Formula, Symmetry, Case, Functional, Result, expt.
Pb4STe3, C2/m, +0.75% uniaxial strain along [010], GGA-PBEsol, lowest optical-branch frequency at the BZ center (negative for an imaginary mode) 30.40 cm^-1, -
In4NAs2Sb, R3m, -, PET-OMAD-S (machine-learned potential), lowest optical-branch frequency at the BZ center (negative for an imaginary mode) 29.64 cm^-1, -
Cd₂Hg₂Se₅Zn, R3m, biaxially strained by -1.2% in the (101̄0) plane, PET-OMat-S (machine-learned potential), lowest optical-branch frequency at the BZ center (negative for an imaginary mode) 19.31 cm^-1, -
Cu₂In₂S₃Te, C2, applied [100]–[010] shear of +1.2%, r²SCAN, lowest optical-branch frequency at the BZ center (negative for an imaginary mode) 65.21 cm^-1, -
V2Ru3Cu, P4/mmm, -, GGA-PBEsol, lowest optical-branch frequency at the BZ center (negative for an imaginary mode) 91.18 cm^-1; 300 K lattice-scattering resistivity in the basal plane 18.10 uOhm cm; c-axis electron-phonon resistivity at room temperature 23.33 uOhm cm; electron-phonon coupling parameter 0.298; electron mean free path λ (300 K) 9.535 nm, -
Ag2WS4, I-42m, +3% uniaxial strain along [100], LDA, lowest optical-branch frequency at the BZ center (negative for an imaginary mode) 53.51 cm^-1, -
HgLi₂Se₂SiTe₂, Fmm2, applied [010]–[100] shear of +3.6%, HSE06, lowest optical-branch frequency at the BZ center (negative for an imaginary mode) 25.55 cm^-1, -
BiAlO3, R-3, -, rVV10, lowest optical-branch frequency at the BZ center (negative for an imaginary mode) 105.9 cm^-1, -
Ge₃RhSr, I4mm, 10 GPa, SevenNet-0 (machine-learned potential), lowest optical-branch frequency at the BZ center (negative for an imaginary mode) 29.58 cm^-1, -
PdPtRu₂, P4/mmm, cell parameters taken from Fe₂PtPd, r²SCAN, lowest optical-branch frequency at the BZ center (negative for an imaginary mode) 108.5 cm^-1, -
O₃Sb₂, P4̄2₁c, -, GGA-PBEsol, lowest optical-branch frequency at the BZ center (negative for an imaginary mode) 23.64 cm^-1; average ε_∞ 6.259; isotropically averaged refractive index n(λ → ∞) 2.502; birefringence (n_e − n_o) 0.099, "O3Sb2 (phase not stated): refractive index = 2.087 (at 589 nm, 3-coordinate polymorph); O3Sb2 (valentinite, Pccn): size of the birefringence = 0.17 (single crystal)"
Al₂BaO₆Ti, R3̄, -, r²SCAN, "lowest optical-branch frequency at the BZ center (negative for an imaginary mode) 67.26 cm^-1; mean phonon thermal conductivity κ_ph at a temperature of 300 K 6.651 W/m-K; basal-plane (⊥ c) lattice thermal conductivity at room temperature 7.768 W/m-K; κ_ph ∥ c at room temperature 4.415 W/m-K; mean phonon thermal conductivity κ_ph at room temperature, excluding phonon-isotope scattering 6.679 W/m-K", -